{"formula": "Ba2La2O5", "sg": "Pbam", "xc": "r²SCAN", "density [g cm⁻³]": 5.76, "energy relative to the most stable decomposition products [meV per atom]": 58, "cohesion energy [eV atom⁻¹]": 6.13}
{"formula": "Au8MnCs8I15Br8", "sg": "P1", "xc": "r2SCAN+rVV10", "density [g cm⁻³]": 5.67, "energy relative to the most stable decomposition products [meV per atom]": 59, "cohesion energy [eV atom⁻¹]": 2.75, "density of states at the Fermi level [per eV per atom]": 0.12}
{"formula": "Zr16H", "sg": "P3m1", "case": "treated as non-magnetic", "xc": "r²SCAN", "density [g cm⁻³]": 6.39, "cohesion energy [eV atom⁻¹]": 5.51, "density of states at the Fermi level [per eV per atom]": 0.858}
{"formula": "TaAlO4", "sg": "C2/m", "xc": "r²SCAN", "density [g cm⁻³]": 6.41, "energy relative to the most stable decomposition products [meV per atom]": 10, "cohesion energy [eV atom⁻¹]": 7.00, "observed": "TaAlO4 (alumotantite, Pbcn): density 7.47 g/cm³"}